* B substituting for Si at the Σ11 (113)[1-10] symmetric tilt grain boundary in fluorite CoSi2, 2.13 solute atoms per nm²: r2SCAN nearest-neighbour B–Si spacing (minimum) 2.04 Å, nearest-neighbour B–Co spacing (minimum) 2.10 Å, grain boundary expansion relative to the clean boundary, measured along the boundary normal -0.11 Å